Computed values

Formula & Symmetry & Case & Method & Remark & Result \\
\hline
MgFe$_{6}$P$_{4}$ & P-6m2, no. 187 & O$_\text{P}$ (6-fold site), 1 in 12 & TM & doubtful: the cells may be in different spin or electronic states, so their differences needn't come from the stated change & DOS within ~0.4 eV of E$_{F}$ 0.746 states/eV per atom; net spin magnetic moment per cell 21 μB; largest local spin magnetic moment μ$_{spin}$ 2.317 μB \\
Mg2La & P63/mmc & neutral Mg vacancy (site 1 of 2), 36-atom cell, La-rich & rMS-RPBEl & doubtful: it includes the strain energy of another functional's geometry & defect formation energy 1.1 eV \\
CuAl$_{5}$ & P-3m1, no. 164 & Ag$_\text{Cu}$, 1 in 4 & PBEsol & - & substitutional energy 0.2 eV \\
Mg$_{2}$GeO$_{4}$ (magnesium orthogermanate) & Fddd, no. 70 & (001) slab, 8.1 Å film & HISS & - & electron affinity 3.0 eV \\
PdZn$_{5}$ & Amm2, no. 38 & - & PBEsol & - & DOS within ~0.4 eV of E$_{F}$ 0.255 states/eV per atom \\
PtNi$_{2}$Si$_{4}$(11-20) slab & R-3m, no. 166 & 7.3 Å film & LDA & doubtful: it includes the strain energy of another functional's geometry & surface energy per unit area 2.0 J/m² \\
TaNb4Fe & C2/m & - & PET-OMat-S (machine-learned potential) & - & ΔE$_{f}$ 0.0 eV per atom \\
CsPbTlCl$_{6}$(11-20) slab & P312, no. 149 & 10.8 Å film & PBEsol & - & surface energy per unit area 0.1 J/m² \\
Ni$_{4}$Si & I4/m, no. 87 & - & PBEsol & - & DOS within ~0.4 eV of E$_{F}$ 1.165 states/eV per atom \\
CoNiCu3Al5 & P4mm & Cd substituting for Al (site 5 of 5), 1 in 20 & r2SCAN & - & DOS within ~0.4 eV of E$_{F}$ 0.219 states/eV per atom; spin polarisation of the electronic states near the Fermi level 6.17 %; net spin magnetic moment per cell 2.588 μB; largest local spin magnetic moment μ$_{spin}$ 0.854 μB \\
Zr$_{4}$CN$_{3}$(10-10) slab & P-3m1, no. 164 & 13.8 Å film & r2SCAN+D3(BJ)-ATM & - & work function φ 3.3 eV \\
MgLa2HfO6 & P21/c & N substituting for O (site 3 of 3), 8.33% N & HSEsol & - & theoretical largest energy gap near the Fermi level 2.926 eV; theoretical energy of the lowest unoccupied state relative to the highest occupied state 1.970 eV; net spin magnetic moment per cell 1 μB; largest local spin magnetic moment μ$_{spin}$ 0.542 μB \\
TaIrSi(001) slab & Pnma, no. 62 & 7.3 Å film & PBEsol & - & DOS within ~0.2 eV of E$_{F}$ 0.628 states/eV per atom \\
Pt3Ni4 & Immm & (010) surface, 8.9 Å film & PBEsol & - & DOS within ~0.2 eV of E$_{F}$ 1.543 states/eV per atom; spin polarisation of the electronic states near the Fermi level -58.75 %; largest local spin magnetic moment μ$_{spin}$ 0.838 μB \\
BaIrNiSi2 & I-4m2 & (100) surface, 4.0 Å film & HSE06 & doubtful & DOS within ~0.2 eV of E$_{F}$ 0.465 states/eV per atom \\
MgY2 & Cmcm & (001) surface, 10.8 Å film & HSE06 & - & work function φ 3.4 eV \\
Sr$_{2}$SbSnP(010) slab & P2$_{1}$/m, no. 11 & 4.4 Å film & r2SCAN & - & surface energy per unit area 0.5 J/m² \\
Y$_{4}$PdGa$_{12}$ & Im-3m, no. 229 & neutral Ga$_\text{Y}$, 34-atom cell, from the pure elements & PBEsol & doubtful & defect formation energy 3.4 eV \\
BaSr & - & (001) film, about 10 Å thick & r2SCAN & - & work function φ 2.4 eV \\
RbCrSe2 & R3m & (11-20) surface, 5.7 Å film & SCAN+rVV10 & doubtful: the cell's symmetry or starting geometry may have kept it from a lower structure & largest local spin magnetic moment μ$_{spin}$ 3.254 μB \\
YNiB$_{4}$ & I4/mmm, no. 139 & neutral V$_\text{Y}$ (site 2 of 2), 24-atom cell & r2SCAN & - & DOS within ~0.4 eV of E$_{F}$ 0.239 states/eV per atom \\
InGa$_{5}$Sb$_{6}$ & P1, no. 1 & - & HSE06 & - & theoretical largest energy gap near the Fermi level 0.566 eV; theoretical energy of the lowest unoccupied state relative to the highest occupied state 0.566 eV \\
Ti$_{3}$TaIn$_{2}$(110) slab & P4/mmm, no. 123 & 9.3 Å film & r2SCAN & - & work function φ 4.5 eV \\
SrSnS$_{2}$F(100) slab & P4/nmm, no. 129 & 5.8 Å film & SCAN+rVV10 & doubtful: it includes the strain energy of another functional's geometry & surface energy per unit area 0.7 J/m² \\
NaO (sodium peroxide) & P6$_{3}$/mmc, no. 194 & neutral V$_\text{Na}$ (site 2 of 2), 32-atom cell, O-rich & MS-B86bl & doubtful: it includes the strain energy of another functional's geometry & defect formation energy 0.4 eV \\
Ti$_{2}$GaN(11-20) slab & R3m, no. 160 & 7.4 Å film & r2SCAN & - & surface energy per unit area 2.3 J/m² \\
NbMo$_{2}$Se$_{4}$Te$_{2}$ & - & W$_\text{Mo}$ (next to 6 Se) in a sheet, 1 in 6 & r2SCAN+rVV10 & doubtful: the cells may differ in a second way, such as a distortion that only some of them made, so their differences needn't come from the stated change & DOS within ~0.4 eV of E$_{F}$ 0.496 states/eV per atom \\
LaPdP & P63/mmc & (11-20) surface, 8.5 Å film & r2SCAN+SOC & - & electron affinity 3.1 eV \\
CaYCuTe3 & P21/m & (010) surface, 8.4 Å film & r2SCAN+rVV10+SOC & - & theoretical lowest direct bandgap 1.540 eV \\
CeO$_{2}$ (ceria) & - & (111)-oriented film, about 9 Å thick, with Se for the outermost O & HSE06 & - & theoretical band gap 1.2 eV \\
Mg3S2Se & Cc & neutral S vacancy (site 1 of 2), 72-atom cell, from the pure elements & r2SCAN+D3(BJ) & doubtful: it includes the strain energy of another functional's geometry & defect formation energy 5.1 eV \\
Ag$_{2}$Cu$_{3}$(100) slab & P4/mmm, no. 123 & 9.8 Å film & HSE06 & - & work function φ 4.0 eV \\